DFT results

Ti2MoFe (space group P4/mmm, no. 123); PBEsol; bulk modulus: 196 GPa
ordered Mo0.5W0.5Se3 (space group Amm2, no. 38); r2SCAN+rVV10; bulk modulus: 39 GPa
La2CoPtO6 (space group P21/c); PBEsol; bulk modulus: 177 GPa
BaMnNiP2 (space group I-4m2, no. 119); MACE-MPA-0 (machine-learned potential); bulk modulus: 68 GPa
PdAu5Cu4 (space group Cmmm, no. 65); EAM (force field); bulk modulus: 141 GPa
AuSnAs (space group C2); MACE-MPA-0 (machine-learned potential); bulk modulus: 38 GPa
FeCo3Ni8 (space group P-31m, no. 162); PBEsol; bulk modulus: 232 GPa
ordered Hf5.5Zr0.5FeNi (space group Amm2, no. 38); PET-OMat-S (machine-learned potential); bulk modulus: 117 GPa
MgIrRhAl (space group F-43m, no. 216); vdW-DF2; bulk modulus: 148 GPa
CrPd3Pt (space group Cm, no. 8); r²SCAN; bulk modulus: 184 GPa
NbMo8 (space group I4/mmm, no. 139); PBEsol; bulk modulus: 269 GPa
NaSrPb3B3N6 (space group R-3m, no. 166); HSE06; bulk modulus: 80 GPa